The reaction O-H* + RuO4 → O-RuO3(OH)* on amorphous Al2O3 with 7.2 OH per nm² (1.11 nm² cell) was studied in optB88-vdW//r2SCAN+rVV10 (remark: r2SCAN+rVV10 missed its lab check on barriers; includes a surface proton's move; one patch of a glass that a learned potential made; the slab has a lower form), where its activation barrier (from the adsorbed state) equals 1.47 eV.
Within transition-state theory on r2SCAN+rVV10, the reaction [C6H6N]* + Hf(OiPr)4 → OiPr* + [C6H6N]Hf(OiPr)3 (Hf(OiPr)4 = tetraisopropoxohafnium) at a full inhibitor layer of aniline (bound by aniline + OH* → C6H6N* + H2O; 4.2 per nm²) on amorphous HfO2 with 6.7 OH per nm² (1.19 nm² cell, gas at 10 Pa) (remark: not checked against measurements; crowded by its periodic images; from a constrained structure, not a true saddle; one patch of a glass that a learned potential made; the separated products may be too high; with estimated vibrations) is found to have a log10 of the net rate per site in s⁻¹, ignoring competing reactions (150 °C) of -12.3, a log10 of the net rate per site in s⁻¹, ignoring competing reactions (250 °C) of -10.9 and a log10 of the net rate per site in s⁻¹, ignoring competing reactions (350 °C) of -10.0.
Within transition-state theory on r2SCAN+rVV10, the reaction [C4H9S]* + Ru(EtCp)(NC4H4) → EtCp* + [C4H9S]Ru(NC4H4) (Ru(EtCp)(NC4H4) = (ethylcyclopentadienyl)(pyrrolyl)ruthenium) at a full inhibitor layer of butanethiol (bound by BuSH → C4H9S* + ½ H2; 5.6 per nm²), less one molecule per cell, on bare TiN(100) (1.78 nm² cell, gas at 10 Pa) (remark: not checked against measurements; from a constrained structure, not a true saddle; its electronic state is in doubt; the final products' energy is unknown; the reference layer relaxed to a lower form; with estimated vibrations) is found to have a log10 of the net rate per site in s⁻¹, ignoring competing reactions (150 °C) of -49.1, a log10 of the net rate per site in s⁻¹, ignoring competing reactions (250 °C) of -39.9 and a log10 of the net rate per site in s⁻¹, ignoring competing reactions (350 °C) of -33.6.
The reaction Ru(chd)(CO)3 → Ru(CO)3* + chd* (Ru(chd)(CO)3 = tricarbonyl(1,3-cyclohexadiene)ruthenium) at a full inhibitor layer of acetylacetone (enol) (bound by Hacac → C5H7O2* + ½ H2; 2.7 per nm²), less one molecule per cell, on bare Cu(111) slab (1.48 nm² supercell, gas pressure 10 Pa) was studied in transition-state theory on rev-vdW-DF2//r2SCAN+rVV10 (remark: not checked against measurements; a by-product's leaving isn't counted; a higher saddle may lie on the way; the inhibitors move aside, over an unknown barrier; the product can fall back, so it assumes a further step that takes 1 s; with estimated vibrations), where its log10 of the net rate per site in s⁻¹, ignoring competing reactions (150 °C) equals -5.6, its log10 of the net rate per site in s⁻¹, ignoring competing reactions (250 °C) equals -7.0 and its log10 of the net rate per site in s⁻¹, ignoring competing reactions (350 °C) equals -7.9.
Bis(ethylbenzene)molybdenum adsorbed on model native oxide of Mo: a-MoO$_{3}$, 4.1 OH nm⁻² (1.46 nm² supercell, gas pressure 10 Pa) was studied in transition-state theory on r2SCAN+rVV10 (remark: not checked against measurements; one patch of a glass that a learned potential made), where its log10 of the equilibrium fractional coverage by the intact molecule, ignoring reactions (250 °C) equals 0.0.
Within rev-vdW-DF2//r2SCAN+rVV10, HfCl4 adsorbed on a full inhibitor layer of octylphosphonic acid (bound by OctPO3H2 → PC8H18O3* + ½ H2; 5.7 per nm²), less one molecule per cell, on bare Ru(0001) slab (A = 1.57 nm² per cell) (remark: not checked against measurements; the adsorbed precursor has a lower state, perhaps behind a barrier; the reference layer relaxed to a lower form) is found to have a molecular adsorption energy (negative if bound) of -0.49 eV.
MoF6 adsorbed on a full inhibitor layer of acetic acid (bound by AcOH → C2H3O* + O* + ½ H2; 3.9 per nm²) on bare Mo(110) slab (A = 1.54 nm² per cell) was studied in rev-vdW-DF2//r2SCAN+rVV10 (remark: not checked against measurements; the adsorbed precursor is ionized, so this holds only at about one per cell), where its molecular adsorption energy (negative if bound) equals -0.96 eV.
Within optB88-vdW//r2SCAN+rVV10, the reaction Mo(CO)2(NO)* + H2 → Mo(CO)(NO)(H2)* + CO on methylated amorphous SiO2 (a model of SiOCH), with 2.8 Si-CH3 and 1.4 OH per nm², carrying the product of O-H* + Mo(MeCp)(CO)2(NO) → O-Mo(CO)2(NO)* + MeCpH (1.45 nm² cell) (remark: not checked against measurements; a lower path may exist; one patch of a glass that a learned potential made; the slab may have a lower form) is found to have an activation barrier (from the adsorbed state) of 1.86 eV and a transition-state energy (relative to the separated reactants) of 1.86 eV.
The reaction CH3S* + H2O → MeSH + OH* at a full inhibitor layer of methanethiol (bound by MeSH → CH3S* + ½ H2; 8.1 per nm²) on bare W(110) (1.48 nm² cell) was studied in optB88-vdW//r2SCAN+rVV10 (remark: r2SCAN+rVV10 missed its lab check on layers' densities and losses; other bonds change too; the gaseous product is hardly bound there), where its reaction energy (from the separated reactants to the adsorbed products) equals 1.12 eV.
The reaction MoO2(acac)2 → MoC10H14O5* + O* (MoO2(acac)2 = bis(acetylacetonato)dioxomolybdenum) on Si(100)-(2×1) with H-Si-Si-H surface dimers (one H per dimer atom) (2.36 nm² supercell, gas pressure 10 Pa) was studied in transition-state theory on HSE06-D3(BJ)//r2SCAN+rVV10 (remark: r2SCAN+rVV10 missed its lab check on sticking probabilities; other bonds change too; the product can fall back, so it assumes a further step that takes 1 s), where its log10 of the net rate per site in s⁻¹, ignoring competing reactions (150 °C) equals -0.2, its log10 of the net rate per site in s⁻¹, ignoring competing reactions (250 °C) equals -0.7, its log10 of the net rate per site in s⁻¹, ignoring competing reactions (350 °C) equals -1.0 and its log10 of the net rate per site in s⁻¹, ignoring competing reactions (450 °C) equals -1.7.
The reaction C4H9S* → C4H8 + SH* at a full inhibitor layer of butanethiol (bound by BuSH → C4H9S* + H*; 2.5 per nm²) on clean TiC(100) (A = 1.21 nm² per cell) was studied in rev-vdW-DF2//r2SCAN+rVV10 (remark: r2SCAN+rVV10 missed its lab check on layers' densities and losses), where its activation barrier equals 1.36 eV.